DFT results

PmAg3Te3 (R-3); r2SCAN+rVV10 (remark: 4f levels left out); calculated band gap 1.32 eV
NiAsSe (P213); DFT-r2SCAN; calculated band gap 0.00 eV